First-principles data

Formula	Symmetry	System	Theory	Remark	Result
(10-11) AuAg2 surface	P-3m1, #164	thickness t = 4.8 Å	revPBE	-	near-Fermi-level density of states (DOS, window half-width ≈ 0.2 eV) 0.312 states/eV per atom
(100) C49-titanium disilicide surface	-	thickness t = 5.3 Å	DFT-LDA	-	near-Fermi-level density of states (DOS, window half-width ≈ 0.2 eV) 0.846 states/eV per atom
NbTaMo2	Fm-3m	(110) surface, 4.5 Å film	WC	-	near-Fermi-level density of states (DOS, window half-width ≈ 0.2 eV) 1.403 states/eV per atom
(11-20) TaNbC2 surface	P-6m2, #187	thickness t = 7.6 Å	DFT (PBE)	-	near-Fermi-level density of states (DOS, window half-width ≈ 0.2 eV) 0.398 states/eV per atom
NbSiAs	-	(100) slab, approx. thickness 10 Å, Ga instead of the outermost As	WC	-	near-Fermi-level density of states (DOS, window half-width ≈ 0.2 eV) 0.769 states/eV per atom
(100) YFeNiSi2 surface	I-4m2, #119	thickness t = 5.8 Å	RPBE	doubtful	near-Fermi-level density of states (DOS, window half-width ≈ 0.2 eV) 0.851 states/eV per atom
Co2PdNi	Pmmm	(110) surface, 6.2 Å film	DFT (PBEsol)	-	near-Fermi-level density of states (DOS, window half-width ≈ 0.2 eV) 1.191 states/eV per atom; spin polarisation near the Fermi level -74.16 %; largest atomic spin magnetic moment 1.859 μ_B
(11-20) Li2Pt surface	P6/mmm, #191	thickness t = 8.3 Å	DFT (PBEsol)	-	near-Fermi-level density of states (DOS, window half-width ≈ 0.2 eV) 0.261 states/eV per atom